Computed values

We ran HSE06 on r2SCAN geometries on an O atom (bonded to 1 In and 2 Ga; 3.50 Å from the defect) at an O vacancy (charge +2; the missing O was bonded to 1 In and 2 Ga; nearest metals Ga at 2.0 Å, In at 2.4 Å, Ga at 2.6 Å, Zn at 2.6 Å and In at 3.2 Å) in non-crystalline In–Ga–Zn oxide with [In]:[Ga]:[Zn] = 1:2:1 (remark: such values missed their lab check; a learned potential made the glass; includes a lasting rearrangement of the glass) and found that its ¹⁷O quadrupole coupling C_Q (eQV_zz/h) is 3.95 MHz.
We ran r²SCAN on an O atom (bonded to 1 In, 1 Ga and 1 Zn; 2.99 Å from the defect) at interstitial H (charge -1; as a hydroxyl; nearest metals Ga at 2.3 Å, Zn at 2.4 Å, Zn at 2.7 Å, Ga at 2.8 Å and In at 2.9 Å) in amorphous InGaZnO4 of low density (5.53 g/cm³) (remark: such values missed their lab check; a learned potential made the glass; metals trap two of the electrons, and in HSE06 such forms are almost never as stable as charge +1) and found that its ¹⁷O quadrupole coupling C_Q (eQV_zz/h) is 5.54 MHz and its electric-field-gradient (EFG) asymmetry η is 0.72.
We ran r²SCAN on an O atom (bonded to 2 Ga and 1 Zn; 2.76 Å from the defect) at interstitial H (charge -1; as H on metal; nearest metals Zn at 1.7 Å, Zn at 1.7 Å, Ga at 2.5 Å, Zn at 3.0 Å and Ga at 3.2 Å) in non-crystalline In–Ga–Zn oxide with [In]:[Ga]:[Zn] = 1:1:2 (remark: such values missed their lab check; a learned potential made the glass; usually not the lowest form at this charge) and found that its ¹⁷O quadrupole coupling C_Q (eQV_zz/h) is 5.01 MHz and its electric-field-gradient (EFG) asymmetry η is 0.77.
When an O atom (bonded to 1 In and 2 Ga at 1.87 to 2.14 Å) in non-crystalline In–Ga–Zn oxide with [In]:[Ga]:[Zn] = 2:2:1 (defect-free, quenched sample 7) is calculated with r2SCAN with semicore states (remark: such values missed their lab check; a learned potential made the glass), the ¹⁷O quadrupole coupling C_Q (eQV_zz/h) is 5.12 MHz.
When an O atom (bonded to 1 In, 1 Ga and 1 Zn; 3.26 Å from the defect) at an O vacancy holding one H (charge +1; as H on metal; the missing O was bonded to 3 In; nearest metals In at 2.1 Å, In at 2.2 Å, In at 2.6 Å, Zn at 3.3 Å and Zn at 3.5 Å) in non-crystalline In–Ga–Zn oxide with [In]:[Ga]:[Zn] = 3:1:2 is calculated with HSE06 on r2SCAN geometries (remark: such values missed their lab check; a learned potential made the glass), the ¹⁷O quadrupole coupling C_Q (eQV_zz/h) is 5.24 MHz.
We ran LAK on r2SCAN geometries on an O atom (bonded to 1 In, 1 Ga and 1 Zn; 3.31 Å from the defect) at an O vacancy (charge +2; the missing O was bonded to 1 In and 3 Zn; nearest metals In at 2.0 Å, Zn at 2.4 Å, Zn at 2.4 Å, Zn at 2.5 Å and Zn at 3.1 Å) in non-crystalline In–Ga–Zn oxide with [In]:[Ga]:[Zn] = 1:1:4 (remark: such values missed their lab check; a learned potential made the glass) and found that its ¹⁷O quadrupole coupling C_Q (eQV_zz/h) is 4.46 MHz.
When an O atom (bonded to 4 In; 3.75 Å from the defect) at interstitial H (charge +1; as a hydroxyl; nearest metals In at 2.7 Å, In at 2.8 Å, In at 2.9 Å, In at 3.0 Å and In at 3.1 Å) in amorphous In-Ga-Zn oxide (In:Ga:Zn = 4:1:1) is calculated with LAK on r2SCAN geometries (remark: such values missed their lab check; a learned potential made the glass; includes a lasting rearrangement of the glass), the ¹⁷O quadrupole coupling C_Q (eQV_zz/h) is -2.03 MHz.
When an O atom (bonded to 3 In and 1 Ga; 3.55 Å from the defect) at interstitial H (charge -1; as H on metal; nearest metals In at 1.8 Å, In at 1.9 Å, Ga at 3.1 Å, Ga at 3.3 Å and In at 3.3 Å) in non-crystalline In–Ga–Zn oxide with [In]:[Ga]:[Zn] = 10:1:1 is calculated with r²SCAN (remark: such values missed their lab check; a learned potential made the glass; usually not the lowest form at this charge; includes a lasting rearrangement of the glass), the ¹⁷O quadrupole coupling C_Q (eQV_zz/h) is -1.90 MHz and the electric-field-gradient (EFG) asymmetry η is 0.66.
We ran LAK on r2SCAN geometries on an O atom (bonded to 2 Ga and 2 Zn; 3.84 Å from the defect) at interstitial H (charge +1; as a hydroxyl; nearest metals Ga at 2.2 Å, Zn at 2.4 Å, Zn at 2.5 Å, Zn at 2.6 Å and Ga at 2.7 Å) in amorphous Ga-Zn oxide (Ga:Zn = 1:1) (remark: such values missed their lab check; a learned potential made the glass) and found that its ¹⁷O quadrupole coupling C_Q (eQV_zz/h) is 2.08 MHz.
We ran r²SCAN on an O atom (bonded to 1 In and 2 Zn; to 2 In and 2 Zn without the defect; 3.11 Å from the defect) at an O vacancy holding two H (charge +2; as one H on metal and a hydroxyl; the missing O was bonded to 1 In and 3 Zn; nearest metals Zn at 1.7 Å, Zn at 2.2 Å, Zn at 2.2 Å, In at 2.5 Å and Zn at 3.0 Å) in non-crystalline In–Ga–Zn oxide with [In]:[Ga]:[Zn] = 2:1:3 (remark: such values missed their lab check; a learned potential made the glass) and found that its ¹⁷O quadrupole coupling C_Q (eQV_zz/h) is -3.70 MHz and its electric-field-gradient (EFG) asymmetry η is 0.85.